rhombohedral InGa$_{4}$P$_{2}$As$_{3}$ (R3m, #160), (0001) in-plane biaxial strain of -2.4%
functional: HSE06 hybrid DFT
lattice constant a: 3.921 Å
lattice constant c: 49.84 Å
density: 5.107 g/cm³
mean distance to the nearest neighbour: 2.400 Å
shortest distance from As to its first shell of neighbours: 2.422 Å
longest distance from As to its first shell of neighbours: 2.628 Å

trigonal Hf$_{2}$TiSe$_{4}$Te$_{2}$ (P3m1, #156)
functional: r2SCAN+D3(BJ)
lattice constant a: 3.756 Å
lattice constant c: 19.15 Å
density: 6.925 g/cm³
mean distance to the nearest neighbour: 2.674 Å

orthorhombic B$_{2}$NP (Pmn2$_{1}$, #31)
functional: r2SCAN meta-GGA
lattice constant a: 2.881 Å
lattice constant b: 5.066 Å
lattice constant c: 4.744 Å
density: 3.194 g/cm³
mean distance to the nearest neighbour: 1.681 Å
mean distance from P to its 4 nearest neighbours: 1.897 Å

tetragonal ZrNbMo (I4mm, #107)
functional: r2SCAN meta-GGA
lattice constant a: 3.298 Å
lattice constant c: 10.28 Å
density: 8.318 g/cm³
mean distance to the nearest neighbour: 2.789 Å

SrZnGa (Imm2)
functional: r2SCAN meta-GGA
lattice constant a: 4.628 Å
lattice constant b: 7.664 Å
lattice constant c: 7.955 Å
density: 5.244 g/cm³
mean distance to the nearest neighbour: 2.850 Å

CdGa2SnO6 (P-3m1)
functional: r2SCAN+D3(BJ)
lattice constant a: 3.208 Å
density: 6.431 g/cm³
mean distance to the nearest neighbour: 1.949 Å

orthorhombic RuIrNi$_{2}$Al$_{4}$ (Pmm2, #25)
functional: r2SCAN meta-GGA
lattice constant a: 2.984 Å
lattice constant b: 4.112 Å
lattice constant c: 8.220 Å
density: 8.540 g/cm³
mean distance to the nearest neighbour: 2.504 Å

cubic Ca$_{2}$PdAu (Fm$\bar{3}$m, #225)
functional: r2SCAN meta-GGA
lattice constant a: 7.117 Å
density: 7.068 g/cm³
mean distance to the nearest neighbour: 3.082 Å
shortest distance from Ca to its first shell of neighbours: 3.082 Å
longest distance from Ca to its first shell of neighbours: 3.082 Å

orthorhombic Co$_{4}$Ni (Immm, #71), (100) in-plane biaxial strain of -1.2%
functional: r2SCAN meta-GGA
lattice constant a: 2.490 Å
lattice constant b: 3.464 Å
lattice constant c: 12.24 Å
density: 9.262 g/cm³
mean distance to the nearest neighbour: 2.438 Å
shortest distance from Ni to its first shell of neighbours: 2.445 Å

tetragonal Ga$_{5}$PAs$_{4}$ (I$\bar{4}$m2, #119), (001) in-plane biaxial strain of -1.6%
functional: HSE06 hybrid DFT
lattice constant a: 3.923 Å
lattice constant c: 28.58 Å
density: 5.130 g/cm³
mean distance to the nearest neighbour: 2.421 Å
shortest distance from Ga to its first shell of neighbours: 2.382 Å
longest distance from Ga to its first shell of neighbours: 2.439 Å

tetragonal SrAg$_{3}$Ga (I4mm, #107)
functional: r2SCAN meta-GGA
lattice constant a: 4.772 Å
lattice constant c: 9.963 Å
density: 7.041 g/cm³
mean distance to the nearest neighbour: 2.734 Å

Ga5As2Sb3 (R3m)
functional: r2SCAN meta-GGA
lattice constant a: 4.211 Å
lattice constant c: 51.58 Å
density: 5.431 g/cm³
mean distance to the nearest neighbour: 2.534 Å